First-principles data

[DFT-r2SCAN] amorphous phase of InGaZnO₄ (3 K/ps quench), O atom (bonded to 2 In and 2 Ga; 3.41 Å from the defect) at an O vacancy (charge +2; the missing O was bonded to 1 In, 1 Ga and 2 Zn; nearest metals Ga at 1.9 Å, In at 2.1 Å, Zn at 2.5 Å, Zn at 2.5 Å and In at 3.7 Å) (remark: not checked against measurements; a learned potential made the glass; without the cell's charged background, about 0.2 eV higher per unit of positive charge; with the core hole its sign may differ): initial-state chemical shift of the O 1s binding energy from its mean in the defect-free film = 0.00 eV, initial-state O 1s core-level shift (CLS) from the same atom's binding energy in the pristine structure = 0.04 eV